A Cl atom (bonded to Hf; Cl-Hf 2.32 Å) of intact adsorbed HfCl4 on bare 4H-SiC(11-20) (coverage 0.93 per nm²) was studied in HSE06 ΔSCF on r2SCAN+rVV10 geometries (remark: its lab check passed, but had no case like this), where its Cl 2p3/2 BE (vs. E_vac of the adsorbate-free surface, one-point calibration to experiment) equals 204.80 eV.
a single Ag adatom at an A step (with a square microfacet) of Pd(111) was studied in transition-state theory on r2SCAN+rVV10 with PBEsol's prefactor (remark: this method missed its lab check on barriers; the slab's magnetism may be an artefact; only a scale, as the barrier is under 3 kT), where its Γ_hop per path on the terrace at 100 °C equals 8.4e+10 s⁻¹, its Γ_hop per path on the terrace at 250 °C equals 1.9e+11 s⁻¹ and its Γ_hop per path on the terrace at 400 °C equals 3e+11 s⁻¹.